Within DD-PBE0 on HSE06 geometries, the Si_Ga–O_P pair in 3C-GaP (charge +1, spin 1/2, about Cs symmetry, nucleus: P with 4 Ga at 2.33 to 2.37 Å, 2.33 Å from the atom with the most spin, mean of 2 alike) (remark: this charge is never the stable one; the isotropic part lacks core polarization) is found to have an isotropic ³¹P hyperfine coupling constant of 43.2 MHz and a b(³¹P) (A∥ = a + 2b) of 10.6 MHz.